DFT results

When TiSrH₄ in R3̄m is calculated with DFT-PBEsol, the lowest q = 0 optical phonon frequency ν_opt (minus sign if imaginary) is 125.4 cm⁻¹.
When a two-dimensional (2D) nanosheet of thallium(I) oxide is calculated with DFT (r2SCAN), the lowest q = 0 optical phonon frequency ν_opt (minus sign if imaginary) is 41.52 cm⁻¹.
We ran rVV10 on C3H5N3O8 in Cmc21 (at 8 GPa) and found that its lowest q = 0 optical phonon frequency ν_opt (minus sign if imaginary) is 30.41 cm⁻¹.
We ran SevenNet-0 (machine-learned potential) on GaCuY in C2/m and found that its lowest q = 0 optical phonon frequency ν_opt (minus sign if imaginary) is 60.33 cm⁻¹.
We ran SevenNet-0 (machine-learned potential) on BiKSe₂ in P4/mbm and found that its lowest q = 0 optical phonon frequency ν_opt (minus sign if imaginary) is -56.58 cm⁻¹.
We ran DFT-PBEsol on NbTi₃C₃ in Cmcm and found that its lowest q = 0 optical phonon frequency ν_opt (minus sign if imaginary) is 168.3 cm⁻¹.
When In₅Au₃Ag₃Pt in P3m1 is calculated with PET-OMat-S (machine-learned potential), the lowest q = 0 optical phonon frequency ν_opt (minus sign if imaginary) is -34.07 cm⁻¹.
We ran PET-OMat-S (machine-learned potential) on Pb₃Pt₂ in P3̄m1 and found that its lowest q = 0 optical phonon frequency ν_opt (minus sign if imaginary) is 41.72 cm⁻¹.
When Ca2Co3Cd in R-3m is calculated with r2SCAN+rVV10, the lowest q = 0 optical phonon frequency ν_opt (minus sign if imaginary) is 113.5 cm⁻¹.
When ZrSc₂Hg in P4/mmm is calculated with SevenNet-l3i5 (machine-learned potential), the lowest q = 0 optical phonon frequency ν_opt (minus sign if imaginary) is 33.05 cm⁻¹.
We ran DFT-PBEsol on TiPd5Si in P4/mmm and found that its lowest q = 0 optical phonon frequency ν_opt (minus sign if imaginary) is 107.3 cm⁻¹.
When Ru3WGe4 in R3 is calculated with PET-OMat-S (machine-learned potential), the lowest q = 0 optical phonon frequency ν_opt (minus sign if imaginary) is 81.51 cm⁻¹.